Calculated properties

A (010)-oriented surface of ordered InP$_{0.2}$As$_{0.8}$ (Imm2, orthorhombic) (10.7 Å thick film) was studied in DFT-LDA, where its electron affinity equals 4.48 eV.
Within HISS, a (11$\bar{2}$0)-oriented surface of RbSbTe$_{2}$ (R3m, rhombohedral) (4.4 Å thick film) is found to have an electron affinity of 2.22 eV.
Within r2SCAN meta-GGA, Nb substituting for Ag (site 1 of 2) in Ag3PS4 (Pmn21) (1 in 12) is found to have a substitutional energy of 0.37 eV.
Within HSE06 hybrid DFT, a neutral missing iodine atom ($\mathrm{V_{I}}$) (site 2 of 2) in a sheet of I$_{2}$Zr (36 atoms per supercell) is found to have a total spin moment m$_{s}$ of the cell of 1 μB and a largest atomic spin magnetic moment of 0.129 μB.